Calculations on monoclinic In2TlKCl4 (P2/m, monoclinic) with r2SCAN+rVV10 yield a volume per atom of 31 Å³ per atom.
With DFT-HSE06, we obtain for hexagonal TiHf5S6 (P-62m, hexagonal) (+2% isotropic strain within the (0001) plane) a volume per atom of 17 Å³ per atom.